Simulation summary

- CaMgS₂ (101̄4) surface (space group #166): r2SCAN valence band maximum below the vacuum level 5.29 eV
- MgZnGaS₃Cl (100) surface (space group #14): r2SCAN valence band maximum below the vacuum level 7.13 eV
- P₄O₆ (110) surface (space group #63): r2SCAN valence band maximum below the vacuum level 7.10 eV
- Cs₂Ge₂SiO₇ (010) surface (space group #15): r2SCAN+rVV10 valence band maximum below the vacuum level 3.93 eV
- CdZnTe₂ (112) surface (space group #115): r2SCAN valence band maximum below the vacuum level 5.46 eV
- ZnBe₃Se₄ (230) surface (space group #31): r2SCAN valence band maximum below the vacuum level 6.23 eV
- Sr₂MgTeO₆ (112) surface (space group #12): r2SCAN valence band maximum below the vacuum level 6.25 eV
- Cs2La2Ti3O10 (space group C2/c), (100) surface: r2SCAN+U+rVV10 valence band maximum below the vacuum level 3.12 eV
- Mg2Ni2Ta2O9 (space group Pbcn), (100) surface: r2SCAN+U valence band maximum below the vacuum level 6.15 eV
- LaCu7In6O14 (space group R-3), (12-32) surface: r2SCAN valence band maximum below the vacuum level 4.75 eV
- BaThAs2 (space group R-3m), (10-14) surface: r2SCAN valence band maximum below the vacuum level 3.74 eV
- Mg₂SeS (112̄4) surface (space group #187): r2SCAN+rVV10 valence band maximum below the vacuum level 5.27 eV
- KBaScWO₆ (100) surface (space group #216): PBEsol valence band maximum below the vacuum level 4.30 eV
- VO(AsO4) (space group P4/n), (001) surface: r2SCAN valence band maximum below the vacuum level 8.36 eV
- LiCuO2 (space group P21/c), (111) surface: r2SCAN+U+rVV10 valence band maximum below the vacuum level 5.61 eV
- NaNiCoO4 (space group C2/m), (001) surface, no spin: r2SCAN+U+rVV10 valence band maximum below the vacuum level 5.27 eV
- Y₂Bi₄O₈Te (001) surface (space group #132): r2SCAN+rVV10 valence band maximum below the vacuum level 5.32 eV
- Tl2SrO2 (space group R-3m), (0001) surface: r2SCAN valence band maximum below the vacuum level 5.19 eV
- NaHf₂N₃ (0001) surface (space group #164): PBEsol valence band maximum below the vacuum level 1.38 eV
- ZnBe₃Te₄ (102) surface (space group #121): r2SCAN+rVV10 valence band maximum below the vacuum level 5.50 eV
- Bi2S3 (space group R-3m), (0001) surface: r2SCAN valence band maximum below the vacuum level 6.59 eV
- Ca₂RuO₄ (001) surface (space group #61): r2SCAN valence band maximum below the vacuum level 2.73 eV
- SrCu2O2 (space group C2/m), (001) surface: r2SCAN valence band maximum below the vacuum level 4.45 eV
- InGa2AlO6 (space group C2/c), (110) surface: r2SCAN valence band maximum below the vacuum level 6.96 eV
- Na₂CdSe₂ (010) surface (space group #72): r2SCAN+rVV10 valence band maximum below the vacuum level 5.08 eV
- In2BiP (space group I-42d), (110) surface: r2SCAN+rVV10 valence band maximum below the vacuum level 4.79 eV
- Sr₄GeP₄ (110) surface (space group #218): r2SCAN valence band maximum below the vacuum level 2.85 eV
- Be3TeSe2 (space group P3m1), (11-20) surface: r2SCAN+rVV10 valence band maximum below the vacuum level 5.64 eV
- BaCaSiO₄ (100) surface (space group #62): r2SCAN valence band maximum below the vacuum level 3.71 eV
- YAl₃C₃ (010) surface (space group #61): r2SCAN valence band maximum below the vacuum level 3.96 eV
- ZnAl3GeN5 (space group P21), (10-2) surface: r2SCAN valence band maximum below the vacuum level 5.57 eV
- BiIn₂O₃ClF₂ (100) surface (space group #57): r2SCAN+rVV10 valence band maximum below the vacuum level 7.75 eV